Formula & System & Method & Remark & Result \\
\hline
Mo interstitial in a-Ta$_{2}$O$_{5}$ & mean over cells' lowest sites & PBEsol on r2SCAN geometries & not checked against measurements; a learned potential made the glass & E(6+/5+) - E$_{VBM}$ 1.59 eV; E(5+/4+) - E$_{VBM}$ 2.10 eV; E(4+/1+) - E$_{VBM}$ 2.40 eV; E(1+/0) - E$_{VBM}$ 3.00 eV \\
a-HfO$_{2}$ slab with 6.7 surface OH per nm² & reaction C4H10N* + H* → BuNH2 at a full inhibitor layer of butylamine (bound by BuNH2 + OH* → C4H10N* + H2O; 4.2 per nm²), 1.19 nm² cell & r2SCAN+rVV10 & one patch of a glass that a learned potential made & Bader charge on the reacting Hf atom in the transition state 2.65 e; Bader charge on the reacting O atom in the transition state -1.32 e; Bader charge on the reacting H atom in the transition state 0.58 e; Bader charge on the reacting N atom in the transition state -1.28 e \\
free-standing (100) slab of polar orthorhombic (Pca21) Hf$_{0.5}$Zr$_{0.5}$O$_{2}$ with 6 cation layers & polar axis c, Hf and Zr in alternate planes, with 2 HF taken up on each face per 26 Å² cell & one-shot HSE06 on r2SCAN+rVV10 orbitals and geometries & not checked against measurements & γ$_{surf}$ (mean of both faces, relative to the crystal and free HF at 0 K) -0.80 J m⁻²; energy with respect to the bulk monoclinic (P21/c) phase and isolated HF at 0 K -146.6 meV per cation; parent bulk phase energy with the monoclinic (P21/c) bulk set to zero 66.1 meV per cation; mean HF uptake energy per molecule, relative to the adsorbate-free film (negative if downhill) -1.793 eV \\
Ru_6/CoSi$_{2}$(111) (bare, Si-Co-Si-terminated) & lowest heaped or upright form & r2SCAN+rVV10 & - & minimum Ru–Ru distance within the cluster 2.50 Å; shortest distance to a surface Si atom 2.31 Å; sum of the Bader charges of the cluster atoms -2.33 e; total Hirshfeld spin moment of the cluster 4.8 Bohr magnetons; E$_{adh}$, frozen free-cluster reference (positive = bound) 20.92 eV \\